Calculated properties

model 4 of a 4H-SiC slab with SiO$_{2}$-covered polar surfaces, Si atom (bonded to 1 F at 1.64 Å and 4 O at 1.68 to 1.74 Å; bonded to the added F; 2.4 Å into the amorphous SiO2 from the interface at the Si face (0001) of 4H-SiC) at a regular C-C bond with added F (charge -1; 0.2 Å into the 4H-SiC from the interface at the Si face (0001) of 4H-SiC) in a stack by PBEsol ΔSCF on HSE06 geometries (remark: atoms' shifts narrowly missed their lab check; one small model of the interface; the passivant doesn't stay bonded at the defect; the frozen core made Si's shifts 12% too large in test molecules; includes this model's interface dipole) -> shift in the silicon 2p core-electron binding energy from its mean inside the pristine 4H-SiC 1.55 eV, initial-state part of ΔE$_{B}$(Si 2p) w.r.t. the mean E$_{B}$ of interior sites in 4H-SiC with the defect absent 0.26 eV, final-state contribution to the Si 2p core-level shift relative to the mean line inside defect-free 4H-SiC 1.29 eV
SiO$_{2}$-on-Si(001) system compressed by 1.5% along both in-plane axes, Si atom (bonded to 4 Si at 2.34 to 2.56 Å; 2.1 Å from the defect's centre; 6.3 Å into the Si from the interface) at a Si vacancy (charge -2; 7.7 Å into the Si from the interface) in a stack by HSE06 ΔSCF (remark: atoms' shifts narrowly missed their lab check; one small model of the interface; the frozen core made Si's shifts 12% too large in test molecules) -> binding-energy shift of the Si 2p photoemission line from its mean position in the defect-free Si interior -0.96 eV
HfO$_{2}$/SiO$_{2}$ bilayer on (001)-oriented Si$_{0.75}$Ge$_{0.25}$ epitaxially strained to the Si lattice, Si atom (bonded to 3 Si at 2.31 to 2.33 Å and 1 Ge at 2.37 Å; 4.0 Å from the defect's centre; 6.0 Å into the Si0.75Ge0.25 from the Si0.75Ge0.25/SiO2 interface at the channel's upper face) at C on Si's site with added H (charge 0; spin moment 1 μB; 3.1 Å into the Si0.75Ge0.25 from the Si0.75Ge0.25/SiO2 interface at the channel's upper face) in a stack by HSE06 ΔSCF (remark: atoms' shifts narrowly missed their lab check; one small model of the interface; the alloy is an ordered stand-in; the mean of any spin-split line; the frozen core made Si's shifts 12% too large in test molecules) -> change in the same atom's Si 2p binding energy on introducing the defect -0.08 eV